Compound; Symmetry; Method; Atomic volume [Å3/atom]
Sr8Pd5Au intermetallic; I-4, no. 82; r²SCAN; 30
LaMnInS3; Pnma; r²SCAN; 25
manganese zirconium telluride (Mn2ZrTe4); C2/m, no. 12; r²SCAN+rVV10; 27
calcium hafnium tin oxide (Ca2HfSnO6); P21/c, no. 14; r²SCAN; 13
Cu2CoCl5; Cm; r²SCAN+U+rVV10; 22
CeTl2Sn; P4/mmm; r²SCAN; 28
Nb5Rh4Ir intermetallic; P4/mmm, no. 123; r²SCAN; 16
Nb4InSiC2; P-6m2; r²SCAN; 15